TiSnSe4, nanosheet, in-plane ε_xx = ε_yy = +1.5% / r2SCAN / work function 6.08 eV
GaAl6N7 (#160), -0.5% (0001) biaxial strain / PBEsol / lattice constant a 3.092 Å / lattice constant c 53.38 Å / density 3.715 g/cm³ / mean distance to the nearest neighbour 1.894 Å / shortest distance from N to its first shell of neighbours 1.885 Å / longest distance from N to its first shell of neighbours 1.952 Å
Si2CGe (#115) / rev-vdW-DF2 / density of states within about 0.2 eV of the Fermi level 0.193 states/eV per atom / mean Fermi velocity 4.730 10⁵ m/s
Se (#221) / LDA (VWN) (remark: doubtful: it includes the strain energy of another functional's geometry) / energy relative to the P3121 structure 70.15 meV/atom
W2Mo2S3Se5 (#156), -3% (0001) biaxial strain / PBE+D3(BJ) / hole mass (harmonic mean over directions) 1.426 m_e / energy relative to the unstrained cell 28.40 meV/atom / mean in-plane stress, positive in tension -8.381 GPa
AlBC (#187) / LDA / volume 9.3 Å³ per atom
Cu2GaAlO4 (P-3m1) / SevenNet-0 (machine-learned potential) / elastic constant C44 24.17 GPa
La5LuO9 (#156) / MACE-MPA-0+D3(BJ) (machine-learned potential) / volume 15.5 Å³ per atom